CeOsSi₃ (I4mm), (100) facet, 10.4 Å film by DFT-r2SCAN -> surface energy 1.58 J/m2
Sc₂Mn₂O₇ (Fd3̄m) by PBEsol+U -> largest spin moment on one atom 2.918 μB
CoCu₄Al₅ (C2/m), (100) facet, 15.0 Å film by HISS -> work function 4.11 eV
Na2LiRhH6 (Fm-3m), Mg substituting for Li, 1 in 4 by GAM (remark: doubtful) -> net spin moment of the cell 0.481 μB, largest spin moment on one atom 0.072 μB